a-Hf–La–Al–O (20.8 at.% Hf, 12.2 at.% La, 2.9 at.% Al and 64.2 at.% O) by r²SCAN+rVV10 (remark: a learned potential made the glass) -> density 7.859 g/cm³, Young's modulus 118 GPa, mean coordination of the cations 6.38, mean bond length 2.241 Å, formation energy -3.73 eV/atom
a-Bi–Zr–Ti–O (21 at.% Bi, 10.3 at.% Zr, 5.5 at.% Ti and 63.2 at.% O) by r²SCAN+rVV10 (remark: a learned potential made the glass) -> density 7.148 g/cm³, Young's modulus 69.4 GPa, mean coordination of the cations 5.60, mean bond length 2.191 Å, formation energy -2.36 eV/atom